PBEsol predicts that a (010) thin film of Al2Si2O7 (film thickness ~12 Å, plane indexed on the ordered lattice) has a theoretical bandgap energy of 4.59 eV.

PET-OMat-S (machine-learned potential) predicts that a neutral vacant Ni site (site 2 of 3) in Fe4PdNi5 (Pmmm, No. 47) (40-site supercell, all Δμ = 0 relative to the elemental phases) has a defect formation enthalpy ΔH_f of 1.88 eV.

PBEsol predicts that a (001) thin film of ScVSb (thickness t ≈ 13 Å (ordered-cell indices), Hf substitution at the outermost Sc sites) has a workfunction of 4.24 eV.

r²SCAN gives the Hf4C2AsS (11-20) surface (P-6m2, No. 187) (6.7 Å thick film) a specific surface energy of 2.35 J/m².

r²SCAN gives neutral interstitial Pd in Y4Pd3Cu (Pmm2, No. 25) (32-atom host supercell) a displacement d_max of the most displaced host atom of 0.349 Å.

HSE06 gives an As-on-Ga substitution in MgPt5Ga (P4/mmm, No. 123) (1-in-4 replacement) a substitution energy E_sub of -0.34 eV.

MACE-MPA-0 (machine-learned potential) gives a Hf-on-Mg substitution in double perovskite MgLa2GeO6 (1-in-4 replacement) a substitution energy E_sub of 0.04 eV.

PBEsol predicts that the Co4PdNi (11-20) surface (P3m1, No. 156) (5.1 Å thick film) has an average nearest-neighbour interatomic distance of 2.375 Å, a distance between the top and bottom atomic planes of the slab of 4.271 Å and a minimum distance between any two atoms of 2.328 Å.

r2SCAN+rVV10+SOC predicts that a neutral vacant Nb site in Nb2Mo3 (R-3m, No. 166) (supercell of 35 atoms, under niobium-rich conditions) (remark: doubtful: it includes the strain energy of another functional's geometry) has a defect formation enthalpy ΔH_f of 4.57 eV.

r²SCAN gives the BaSrMgIn (110) surface (F-43m, No. 216) (5.8 Å thick film) a DOS near E_F (about ±0.2 eV) of 0.904 states/eV per atom.

r2SCAN+rVV10 predicts that Cu2GeS3 (Cmc21, No. 36) (remark: doubtful) has an orientationally averaged effective hole mass (harmonic average) of 0.366 mₑ.

SevenNet-0 (machine-learned potential) predicts that a Ge-on-Pd substitution in TiPd2 (I4/mmm, No. 139) (1-in-18 replacement) has a substitution energy E_sub of -0.01 eV.